Calculated properties

PBE run on Sn5SiGe6 in P31m, trigonal, (0001) biaxial strain, ε = +2% finished: out-of-plane strain normal to (0001) = -0.681 %
PBEsol run on Co-Hf-Ga compound Co2HfGa2 in I4/mmm, tetragonal, uniaxial strain ε = +2% along [001] finished: ⟨ε_⊥⟩ = -0.787 %